Crystal, Case, Theory, Remark, Binding energy to the surface (negative if bound) [eV]
adsorbed Si2H6 on the distorted bare c-TaN(100) surface, "undissociated, 0.65 molecules/nm²", RPBE, "the same calculation in r2SCAN+rVV10 missed its lab check; distant slab atoms move, so it may depend on the cell's size; the thin slab distorts; the surface is metastable, as it has a lower form; at best metastable, as a reacted form is lower in r2SCAN+rVV10", -0.33